Q: What does harmonic transition-state theory on rev-vdW-DF2 give for the ligand-dissociation step Ru(cyclo[CCHCHCHCH])(C2H5)(CO)2* ⟶ Ru(C2H5)(CO)2* + cyclo[CCHCHCHCH]* at the Ru(0001) surface (remark: this method missed its lab check on barriers)?
A: The log10 of the backward rate constant in s⁻¹ (300 °C, per site at unit coverages) is 7.7.

Q: What does harmonic transition-state theory on rev-vdW-DF2 give for the MoO2Br2* + H* -> MoO2Br* + HBr* step on the Si-terminated tetragonal MoSi2(112) slab (remark: this method missed its lab check on barriers; the surface itself rearranges)?
A: The log10 of the backward rate constant in s⁻¹ (300 °C, per site at unit coverages) is 7.9.

Q: What does harmonic transition-state theory on RPBE//rev-vdW-DF2 give for the surface reaction between Al(CH3)3* and MoO2Cl2* giving Al(CH3)3Cl* and MoO2Cl* on molybdenum (110) (remark: a pose with a barely broken bond is lower; only an estimate, as no saddle converged)?
A: The log10 of the backward rate constant in s⁻¹ (300 °C, per site at unit coverages) is 4.2.

Task: estimate the harmonic transition-state theory on RPBE//rev-vdW-DF2 result for the bond scission step c-[CH(SiCl3)CHCHCHCH]* → c-[CH(SiCl2)CHCHCHCH]* + Cl* on the Sc/Si termination of ScSi(010) (lattice constants c < a < b) (remark: the program warned about an electronic state).
Answer: log10 of the backward rate constant in s⁻¹ (300 °C, per site at unit coverages) -12.0

Q: What does harmonic transition-state theory on RPBE//rev-vdW-DF2 give for the surface reaction OOH_ads → O2_ads + H_ads on single-crystal Rh(111) (remark: the barrier may be far too high, as the path may not begin at the reactant's lowest pose; only an estimate, as no saddle converged)?
A: The log10 of the backward rate constant in s⁻¹ (300 °C, per site at unit coverages) is 6.2.

Task: estimate the harmonic transition-state theory on r2SCAN+rVV10//rev-vdW-DF2 result for splitting of CCN* into CN* and C* on Al-terminated θ-CuAl2(001) (remark: the same calculation in rev-vdW-DF2 missed its lab check on barriers; the surface itself rearranges; a lower minimum than the products' lies just after the saddle).
Answer: log10 of the backward rate constant in s⁻¹ (300 °C, per site at unit coverages) 2.4

Q: What does harmonic transition-state theory on RPBE//rev-vdW-DF2 give for the reaction Ti(CH3)2Cp2* → Ti(cyclo[CCHCHCHCH])(CH3)2(Cp)* + H* on Si-terminated C54-TiSi2(111)?
A: The log10 of the backward rate constant in s⁻¹ (300 °C, per site at unit coverages) is -0.3 and the log10 of the reaction probability per collision from the gas (300 °C) is -22.6.

Task: estimate the harmonic transition-state theory on rev-vdW-DF2 result for the surface reaction AlH2_ads → AlH_ads + H_ads on single-crystal Pt(111) (remark: this method missed its lab check on barriers).
Answer: log10 of the backward rate constant in s⁻¹ (300 °C, per site at unit coverages) 8.5